Calculated properties

According to RPBE on rescaled r2SCAN geometries, an extra N atom in amorphous Ir45Ta55 (in one cell, at the most stable site, with nearby atoms Ta 2.16, Ta 2.16, Ta 2.18, Ta 2.20, Ta 2.21, Ta 2.22 Å away, without zero-point energy) (remark: not checked against measurements; a learned potential made the glass) has an energy change per atom on dissolving from N2 gas into the most stable site of -2.31 eV.
According to r²SCAN, an extra H atom in amorphous Ru70Ta30 (in one cell, at the most stable site, with nearby atoms Ru 1.84, Ru 1.85, Ru 2.02, Ta 2.31, Ta 2.48 Å away, without zero-point energy) (remark: this method missed its lab check on diffusion barriers; a learned potential made the glass) has an energy change per atom on dissolving from H2 gas into the most stable site of -0.20 eV.
At the r²SCAN level, an extra He atom in amorphous Ti35Al15N50 (in one cell, at the most stable site, with nearby atoms N 2.40, N 2.44, N 2.47, Al 2.51, N 2.64, Al 2.73, N 2.73, Al 2.86, Ti 2.92, Ti 2.94, Ti 2.97, Ti 2.98, Ti 3.17, Ti 3.47, Ti 3.69 Å away, without zero-point energy) (remark: not checked against measurements; the glass itself settled at a site, which makes this unsure; a learned potential made the glass) shows an incorporation energy at the most stable site per atom, relative to He gas of 0.65 eV.
At the r²SCAN level, an extra Cl atom in amorphous Ir45Ta55 (in one cell, at the most stable site, with nearby atoms Ta 2.47, Ta 2.53, Ta 2.55, Ir 2.65, Ta 2.70 Å away, without zero-point energy) (remark: not checked against measurements; a most stable site has a host atom moved to another place, and a lower one may have been missed; a learned potential made the glass) shows an energy change per atom on dissolving from Cl2 gas into the most stable site of 0.93 eV.
According to r²SCAN, one bromine atom introduced into the amorphous MoN structure (in one cell, at the most stable site, with nearby atoms Mo 2.49, Mo 2.54, Mo 2.57, N 2.64, Mo 2.81, N 2.83, N 2.83, N 2.86 Å away, without zero-point energy) (remark: not checked against measurements; the glass itself settled at a site, which makes this unsure; a most stable site has a host atom moved to another place, and a lower one may have been missed; a learned potential made the glass) has an energy change per atom on dissolving from Br2 gas into the most stable site of 0.19 eV.